When S on Si's site in Ga2SiS in I-42d (in the growth that favours it most) is calculated with r2SCAN with HSE06 band edges (remark: further charges may be stable), the formation energy at the VBM for charge state +2 is -0.98 eV and the formation energy at the VBM for charge state 0 is 1.93 eV.
We ran r2SCAN+rVV10 with HSE06 band edges on a native Te interstitial (Te_{i}) in rhombohedral TlBiTe2 in R-3m, #166 (in the growth that favours it most) and found that its formation energy at the VBM for charge state +4 is 2.06 eV, its formation energy at the VBM for charge state +3 is 1.70 eV, its formation energy at the VBM for charge state +2 is 1.53 eV, its formation energy at the VBM for charge state +1 is 1.64 eV, its formation energy at the VBM for charge state 0 is 1.38 eV and its formation energy at the VBM for charge state -1 is 2.44 eV.